{"compound": "the reaction CH3OH* → CH2OH* + H* on Ru(0001) precovered with 1.3 (EtCp) per nm²", "system": "1.59 nm² cell", "method": "harmonic transition-state theory on rev-vdW-DF2", "remark": "this method missed its lab check on clean surfaces' barriers", "log10(kf/s⁻¹) at 200 °C": 5.5, "log10(kf/s⁻¹) at 300 °C": 6.6, "log10(kf/s⁻¹) at 400 °C": 7.4, "log10(k_rev/s⁻¹) at 300 °C, per site at unit coverages": 4.6}
{"compound": "the gas-phase insertion SiH2Cl2 + SiH2 → SiH3SiHCl2", "method": "collision theory for hard spheres 5 Å across", "remark": "not checked against measurements; no saddle was found, and the real rate may be far lower; may be far slower at low pressure; a second search found a slower path, over a saddle", "log10 of the upper-bound bimolecular rate constant in cm³/(molecule·s) at 100 °C (high-pressure limit)": -9.3, "log10 of the upper-bound bimolecular rate constant in cm³/(molecule·s) at 200 °C (high-pressure limit)": -9.3, "log10 of the upper-bound bimolecular rate constant in cm³/(molecule·s) at 300 °C (high-pressure limit)": -9.2, "log10 of the upper-bound bimolecular rate constant in cm³/(molecule·s) at 400 °C (high-pressure limit)": -9.2}